Computed values

| Crystal | Symmetry | Case | Theory | Remark | Result |
|---|---|---|---|---|---|
| zinc-blende CdS | F-43m | Gd on Cd's site | r²SCAN with HSE06 band edges + a hydrogenic model with r²SCAN's band mass | this method missed its lab check; 4f levels left out | (+1/0) CTL above the VBM 2.08 eV; (+1/0) CTL below the CBM 0.03 eV |
| cubic SrTiO3 | - | Rh_Ti defect | DD-RSH-CAM | less sure for a partly filled d or f shell; a charge may not be stable | (+2/+1) CTL above the VBM 0.79 eV; (+2/+1) CTL below the CBM 3.48 eV |